Within HSE06 hybrid DFT, NbTaZn4N6 in #5 is found to have a theoretical minimum direct band gap of 3.015 eV, a reciprocal of the direction-averaged inverse hole effective mass of 0.694 m_e, a Voigt–Reuss–Hill shear modulus of 61.50 GPa, a Young's modulus E in the Hill approximation of 164.1 GPa, a Poisson's ratio (Hill) of 0.334 and a v_L (polycrystal) of 5.988 km s⁻¹.
InCr2B in #194 was studied in DFT-LDA, where its electronic DOS in a window of about ±0.2 eV centered on the Fermi energy equals 1.025 states/eV per atom, its max. atomic spin moment m_s equals 0.000 Bohr magnetons and its spin polarization ratio near the Fermi energy equals 5.80 %.
pseudowollastonite-type strontium metasilicate ((001) in-plane biaxial strain of +3.6%, no out-of-plane cell relaxation) was studied in r2SCAN meta-GGA (remark: without LO-TO splitting), where its top zone-centre optical mode equals 1115 cm^-1.
HfInPd2 in #123 was studied in DFT-LDA, where its formation energy from the elements equals -0.67 eV per atom.
BaGaBi in P3m1 was studied in mTASK, where its theoretical minimum direct band gap equals 0.872 eV.
Within PET-OMat-S (machine-learned potential), Rh3V2Mg in #123 is found to have a B_0 of 152 GPa.
GaKTe2 in #122 was studied in r2SCAN meta-GGA, where its ρ equals 4.151 g/cm3, its mean NN distance equals 2.848 Å, its length of lattice vector a equals 7.875 Å, its c-axis length equals 9.393 Å and its ⟨d_NN⟩ (K site, 4-fold coordination) equals 3.504 Å.
NaKS in #194 was studied in HSE03, where its theoretical bandgap equals 3.07 eV.
Within r2SCAN meta-GGA, Sn2SrBr5Cl in #8 (remark: without LO-TO splitting) is found to have a top zone-centre optical mode of 173 cm^-1.
Within r2SCAN meta-GGA, Y6C2NO3 in #12 is found to have a smallest first-neighbour distance of oxygen of 2.487 Å and a maximum first-shell bond length around oxygen of 2.493 Å.
BiYK2Te4 in #10 was studied in DFT (PBEsol) (remark: doubtful), where its electron band mass equals 0.21 m_e.
Within DFT-LDA, Mg2CuGaTe4 in I-42m (remark: doubtful) is found to have an electron band mass of 0.11 m_e.
Within HSE06 hybrid DFT, GaAuZr4N2 in #187 is found to have a volume of 16.2 A^3/atom.
Within HSE06 hybrid DFT, SnTiBa2O6 in #225 is found to have a volume of 13.3 A^3/atom.
MgCaO2 in R-3m (-2.4% biaxial strain in the (0001) plane) was studied in DFT (PBEsol), where its volume equals 11.0 A^3/atom.
Ca2HgF6 in Immm (+1.2% biaxial strain in the (001) plane) was studied in DFT (PBEsol) (remark: without LO-TO splitting), where its top zone-centre optical mode equals 361 cm^-1.